At the r2SCAN level, a dilute solid solution of silicon in Ge2LaRh2 (#139) (remark: it replaces Ge) shows an enthalpy of dissolution per solute atom at saturation of 0.00 eV and a solute-induced volume change of -2.4 Å³ per solute atom. At the r2SCAN level, a dilute solid solution of zinc in CsCl-type rhodium aluminide (remark: it replaces Al) shows an enthalpy of dissolution per solute atom at saturation of -0.13 eV and a solute-induced volume change of -0.3 Å³ per solute atom. According to r2SCAN, a dilute solid solution of silicon in Al2CTa3 (#213) (remark: it replaces Al) has an enthalpy of dissolution per solute atom at saturation of 1.41 eV and a solute-induced volume change of -2.7 Å³ per solute atom. According to r2SCAN, a dilute solid solution of ruthenium in Al4Sr (#139) (remark: it replaces Al) has an enthalpy of dissolution per solute atom at saturation of 0.97 eV, a solute-induced volume change of -13.1 Å³ per solute atom and an E_bind of the solute with its most strongly bound neighboring vacancy of 0.01 eV. At the r2SCAN level, a dilute solid solution of selenium in B6Ni20Ta3 (#225) (remark: it replaces Ta) shows an enthalpy of dissolution per solute atom at saturation of 1.05 eV and a solute-induced volume change of 1.1 Å³ per solute atom. According to r2SCAN, a dilute solid solution of aluminum in N4NbTi3 (#221) (remark: it replaces Nb) has an enthalpy of dissolution per solute atom at saturation of 0.34 eV and a solute-induced volume change of -5.2 Å³ per solute atom. At the r2SCAN level, a dilute solid solution of manganese in B2CoMg2Rh5 (#127) (remark: it replaces Co) shows an enthalpy of dissolution per solute atom at saturation of -0.16 eV, a solute-induced volume change of 2.5 Å³ per solute atom and an impurity moment μ_imp of 3.9 Bohr magnetons. According to r2SCAN+rVV10, the dilute Mg_{Y} defect in diyttrium carbide electride has an enthalpy of dissolution per solute atom at saturation of 0.70 eV and a solute-induced volume change of -5.2 Å³ per solute atom. According to r2SCAN, a dilute solid solution of copper in cubic dititanium carbide (remark: it replaces Ti) has an enthalpy of dissolution per solute atom at saturation of 3.23 eV and a solute-induced volume change of -3.5 Å³ per solute atom. According to r2SCAN, a dilute solid solution of molybdenum in L12 GeMn3 (remark: it replaces Mn) has an enthalpy of dissolution per solute atom at saturation of 0.42 eV and a solute-induced volume change of 5.6 Å³ per solute atom. At the r2SCAN level, a dilute Te solute in δ-AuSn (P63/mmc) (remark: it replaces Sn) shows an enthalpy of dissolution per solute atom at saturation of 0.46 eV and a solute-induced volume change of 5.2 Å³ per solute atom. At the r2SCAN level, a dilute Cu solute in V3B2 (P4/mbm) (remark: it replaces V) shows an enthalpy of dissolution per solute atom at saturation of 1.20 eV and a solute-induced volume change of -1.3 Å³ per solute atom. According to r2SCAN, a dilute solid solution of copper in D03 TaW3 (remark: it replaces W) has an enthalpy of dissolution per solute atom at saturation of 1.69 eV and a solute-induced volume change of -2.4 Å³ per solute atom. At the r2SCAN level, a dilute solid solution of vanadium in CaNi4Sn2 (#140) (remark: it replaces Sn) shows an enthalpy of dissolution per solute atom at saturation of 1.00 eV and a solute-induced volume change of -7.6 Å³ per solute atom. At the r2SCAN level, a dilute solid solution of copper in AlC3Ta4 (#194) (remark: it replaces Al) shows an enthalpy of dissolution per solute atom at saturation of 0.53 eV and a solute-induced volume change of -2.1 Å³ per solute atom. At the r2SCAN+rVV10 level, a dilute solid solution of titanium in antiperovskite Ba3OSn (#221) (remark: it replaces Ba) shows an enthalpy of dissolution per solute atom at saturation of 1.76 eV, a solute-induced volume change of -18.4 Å³ per solute atom and an impurity moment μ_imp of 0.7 Bohr magnetons.